Calculated properties

| Compound | Case | Method | Remark | Vibrational frequency in the harmonic approximation [1/cm] |
|---|---|---|---|---|
| OH-terminated α-cristobalite SiO$_2$(101) with 4.9 single Si-OH groups per nm² | gain peak (mostly the Si-O stretch of O bonded to Si and Sn) in the infrared difference spectrum (after less before, reacting groups only, field normal to the surface, 20 cm-1 line width) of the step O-SiMe3* + Sn(NMe2)4 → O-Sn(NMe2)3* + SiMe3(NMe2) (earlier: SiMe3(NMe2) binds at O-H and loses NMe2 as HNMe2), 1.6 nm² surface cell | r2SCAN+rVV10 | such values missed their lab check in r2SCAN+rVV10; the product may have lower forms | 1068 |